Computed values

Q³ α-cristobalite SiO2(101) surface (4.9 SiOH nm⁻²), band of the bend of OH bonded to Si (mixed with the motion of the slab's own bonds; Si-O stretch of OH bonded to Si; 2 modes per cell) at the reacting site before the step O-HfCl3* + H2O2 → O-HfCl2(OOH)* + HCl (earlier: HfCl4 binds at O-H and loses Cl as HCl), 1.6 nm² per periodic cell by r2SCAN+rVV10 (remark: such values missed their lab check in r2SCAN+rVV10; less sure, as it couples to atoms that were held) -> intensity-weighted mean harmonic frequency 864 cm^-1
bare Si(100), with buckled dimers (p(2×2)), band of the bend of CH bonded to two C and Hf (the 2nd highest in wavenumber of 6 such; one mode per cell) at the reacting site after the step HfCp(NMe2)3 → Hf(C5H5)(NMe2)2* + NMe2*, 1.2 nm² cell by r2SCAN+rVV10 (remark: the product may have lower forms) -> harmonic vibrational wavenumber ν̃ 1282 cm^-1, harmonic frequency of the deuterated isotopologue (D replacing H) 1005 cm^-1
o-hafnium oxide in Pca21, no. 29, N_O-Si_Hf complex, charge -1, at a 4-fold site of O, C1 symmetry, local vibrational mode: the highest of 3 by RPBE at r2SCAN's lattice (remark: its lab check passed, but had no case like this; the structure may be metastable in r2SCAN) -> ω_harm 858 cm^-1
amorphous InGaZnO4 surface model (OH coverage = 6.9 nm⁻²), band of the bend of OH bonded to Ga and In (the highest in wavenumber of 4 such; one mode per cell) at the reacting site after the step O-H* + WF6 → O-WF5* + HF, 1.2 nm² per periodic cell by rev-vdW-DF2 (remark: such values missed their lab check in r2SCAN+rVV10; one small patch, and a learned potential made the glass; the product may have lower forms) -> harmonic vibrational wavenumber ν̃ 1103 cm^-1
adsorbate-free Ru(0001), band of the rock of CH3 bonded to In (the lower in wavenumber of 2 such; 3 modes per cell) at the reacting site after the step InMe3 → InMe2* + Me*, 1.0 nm² per periodic cell by r2SCAN+rVV10 (remark: such values missed their lab check in r2SCAN+rVV10; the product may have lower forms) -> intensity-weighted mean harmonic frequency 654 cm^-1, harmonic frequency of the deuterated isotopologue (D replacing H) 489 cm^-1
β-Si3N4(0001) with 6.0 NH2 and 6.0 NH per nm², band of the C-H stretch of CH2 bonded to two C (the lower in wavenumber of 2 such; one mode per cell) at the reacting site after the step Ru(chd)(CO)3 → Ru(chd)(CO)2* + CO (chd = 1,3-cyclohexadiene), 1.5 nm² cell by rev-vdW-DF2 (remark: such values missed their lab check in r2SCAN+rVV10; the product may have lower forms) -> harmonic vibrational wavenumber ν̃ 2869 cm^-1
wurtzite GaN in P63mc, P on N's site next to interstitial N, charge +1, C1 symmetry, local vibrational mode: the 3rd highest of 6 found about its light atoms by r²SCAN (remark: may lie within the host's longitudinal optical band) -> ω_harm 760 cm^-1
HZO in Pc, no. 7, W_Hf-H_i complex, polar orthorhombic phase, Hf and Zr in alternate (001) planes, charge -2, C1 symmetry, local vibrational mode: the 2nd highest of 3 by PBEsol at r2SCAN's lattice -> ω_harm 1278 cm^-1